DFT results

| Formula | System | Theory | Remark | Change in adsorption energy relative to the clean surface (positive = weaker binding) [eV] |
|---|---|---|---|---|
| MoO2F2* on F-precovered Mo(110), 10.7 F nm⁻² | surface cell area 1.12 nm² | rev-vdW-DF2 | this method missed its lab check on clean surfaces; the layer rearranges into a higher form than its reference, and a lower one may exist; it may split as it lands; the layer has a lower arrangement that the search missed | 0.98 |
| COOH adsorbed on Ru(0001) precovered with 1.3 chd per nm² | 1.59 nm² cell, chd: 1,3-cyclohexadiene | rev-vdW-DF2 | this method missed its lab check on clean surfaces; the search may have missed a lower arrangement of the layer; the clean surface's cell may differ in width | -0.04 |